Computed values

| Formula | Symmetry | System | Functional | Result |
|---|---|---|---|---|
| NiPt2Ti3Ge3 | P3m1, no. 156 | - | r2SCAN meta-GGA | lattice constant a 4.132 Å; lattice constant c 10.14 Å |
| In3Te4 | R-3m, no. 166 | Pd_In center (site 1 of 2), sublattice concentration 1/12 | r2SCAN+rVV10 | lattice constant a 4.240 Å; lattice constant c 40.81 Å; mean distance from the doped site to its 6 nearest neighbours 2.807 Å; change in volume per atom -2.150 % |
| CoCr | Pmma, no. 51 | - | GGA-PBEsol | lattice constant a 3.971 Å; lattice constant b 2.457 Å; lattice constant c 4.307 Å; density 8.767 g/cm³; mean distance to the nearest neighbour 2.429 Å; mean distance from Cr to its 12 nearest neighbours 2.459 Å |
| In2RhMg6 | P31m, no. 157 | - | r2SCAN meta-GGA | lattice constant a 8.111 Å; lattice constant c 3.267 Å |
| Al6Fe5 | C2/m, no. 12 | Mn_Fe center (8-fold site), sublattice concentration 1/15 | GGA-PBEsol | lattice constant a 7.022 Å; lattice constant b 11.94 Å; lattice constant c 4.007 Å; mean distance from the doped site to its 8 nearest neighbours 2.529 Å; change in volume per atom 0.111 % |
| Hf3Sc5N8 | R-3m, no. 166 | Cl_N center (next to 2 Hf and 4 Sc), sublattice concentration 1/16 | r2SCAN meta-GGA | lattice constant a 6.425 Å; lattice constant c 15.77 Å; mean distance from the doped site to its 6 nearest neighbours 2.445 Å; change in volume per atom 2.842 % |
| Ga2Cu3Pd4 | - | (10-10) thin film, ~7 Å thick, indexed on the ordered crystal's axes | GGA-PBEsol | lattice constant a 4.185 Å; lattice constant b 7.884 Å; mean distance to the nearest neighbour 2.490 Å; height between the outermost atoms 5.801 Å |
| Mg2InSbN4 | Pmn21 | Bi substituting for Sb, 1 in 4 | r2SCAN meta-GGA | lattice constant a 6.864 Å; lattice constant b 5.963 Å; lattice constant c 5.510 Å; mean distance from the doped site to its 4 nearest neighbours 2.113 Å; change in volume per atom 1.246 % |
| Hg5CdTe6 | Pm, no. 6 | - | r2SCAN meta-GGA | lattice constant a 8.049 Å; lattice constant b 4.655 Å; lattice constant c 11.39 Å |
| ordered Si0.5Ge0.25Sn0.25 | P3m1, no. 156 | Bi_Sn center (next to 3 Ge and 1 Si), sublattice concentration 1/12 | r2SCAN meta-GGA | lattice constant a 4.108 Å; lattice constant c 20.02 Å; mean distance from the doped site to its 4 nearest neighbours 2.694 Å; change in volume per atom 0.735 % |
| monoclinic zirconium dioxide | P21/c, no. 14 | Sn_Zr center, sublattice concentration 1/8 | HSE06 hybrid DFT | lattice constant a 5.148 Å; lattice constant b 5.162 Å; lattice constant c 5.357 Å; mean distance from the doped site to its 7 nearest neighbours 2.158 Å; change in volume per atom 0.128 % |
| alpha-Ta2C | P-3m1 | Ga substituting for Ta, 5.56% Ga | r2SCAN meta-GGA | lattice constant a 3.105 Å; lattice constant c 4.945 Å; mean distance from the doped site to its 3 nearest neighbours 2.414 Å; change in volume per atom -0.281 % |
| AlV3Zr2 | R-3m, no. 166 | - | r2SCAN meta-GGA | lattice constant a 5.084 Å; lattice constant c 13.58 Å |
| Na15PbLi16S16 | I4mm | - | HSE06 hybrid DFT | lattice constant a 11.34 Å; lattice constant c 13.27 Å |
| PtIr3 | R-3m, no. 166 | - | r2SCAN meta-GGA | lattice constant a 2.738 Å; lattice constant c 26.75 Å; density 22.14 g/cm³; mean distance to the nearest neighbour 2.701 Å; shortest distance between two atoms 2.689 Å |
| SnPb3MgS5 | Cm, no. 8 | - | r2SCAN meta-GGA | lattice constant a 13.74 Å; lattice constant b 4.081 Å; lattice constant c 10.22 Å |
| Al5IrTi | P4/mmm, no. 123 | - | r2SCAN meta-GGA | lattice constant a 4.141 Å; lattice constant c 6.586 Å |
| Mg2Ge2PAs3 | C2, no. 5 | Se_As center (site 1 of 2), sublattice concentration 1/12 | r2SCAN meta-GGA | lattice constant a 12.43 Å; lattice constant b 5.880 Å; lattice constant c 5.916 Å; mean distance from the doped site to its 4 nearest neighbours 2.613 Å; change in volume per atom 0.678 % |
| Y5Ge3 | P63/mcm, no. 193 | Li_Ge center, x_Li = 16.7% | r2SCAN meta-GGA | lattice constant a 8.547 Å; lattice constant c 6.454 Å; mean distance from the doped site to its 11 nearest neighbours 3.276 Å; change in volume per atom 2.069 % |
| RhMnAsO | P4/nmm, no. 129 | - | r2SCAN meta-GGA | lattice constant a 3.956 Å; lattice constant c 8.921 Å |
| Al2InAs2Sb | Pm, no. 6 | - | r2SCAN meta-GGA | lattice constant a 7.322 Å; lattice constant b 4.225 Å; lattice constant c 10.37 Å |
| GaZnTi | P63/mmc, no. 194 | Cd_Zn center, x_Cd = 25% | r2SCAN meta-GGA | lattice constant a 4.277 Å; lattice constant c 5.951 Å; mean distance from the doped site to its 3 nearest neighbours 2.470 Å; change in volume per atom 4.277 % |
| Sn3Ge7Si2 | Cm, no. 8 | - | r2SCAN meta-GGA | lattice constant a 13.76 Å; lattice constant b 4.135 Å; lattice constant c 11.74 Å |
| HfNiCuIn | F-43m | Sc substituting for Hf, 1 in 8 | r2SCAN meta-GGA | lattice constant a 6.283 Å; mean distance from the doped site to its 8 nearest neighbours 2.758 Å; change in volume per atom 0.173 % |
| CsClF2 | R-3m, no. 166 | - | r2SCAN meta-GGA | lattice constant a 5.015 Å; lattice constant c 16.32 Å |
| LaPt4Pd | P-6m2 | Li substituting for Pd, 1 in 6 | r2SCAN meta-GGA | lattice constant a 5.394 Å; lattice constant c 4.411 Å; mean distance from the doped site to its 6 nearest neighbours 2.673 Å; change in volume per atom -0.268 % |
| 6R-tantalum diselenide | - | Y_Ta center (site 1 of 2), sublattice concentration 1/8 | r2SCAN+rVV10 | lattice constant a 3.542 Å; lattice constant c 37.81 Å; mean distance from the doped site to its 6 nearest neighbours 2.724 Å; change in volume per atom 3.685 % |
| BiSnAg | R-3m, no. 166 | - | r2SCAN meta-GGA | lattice constant a 4.510 Å; lattice constant c 30.07 Å |
| Sr2Pd3AsP2 | Immm | - | r2SCAN meta-GGA | lattice constant a 4.238 Å; lattice constant b 4.289 Å; lattice constant c 34.80 Å |
| FeMnAs | F-43m, no. 216 | - | GGA-PBEsol | lattice constant a 5.421 Å; density 7.743 g/cm³; mean distance to the nearest neighbour 2.347 Å; shortest distance between two atoms 2.347 Å |
| Al2Ir2FeMnHf2 | P-4m2, no. 115 | In_Ir center (site 1 of 2), sublattice concentration 1/8 | GGA-PBEsol | lattice constant a 4.353 Å; lattice constant c 6.197 Å; mean distance from the doped site to its 8 nearest neighbours 2.764 Å; change in volume per atom 1.635 % |
| NiCs2As2 | C2/c, no. 15 | P_As center, sublattice concentration 1/12 | HSE06 hybrid DFT | lattice constant a 7.222 Å; lattice constant b 14.70 Å; lattice constant c 6.143 Å; mean distance from the doped site to its 3 nearest neighbours 2.251 Å; change in volume per atom -0.511 % |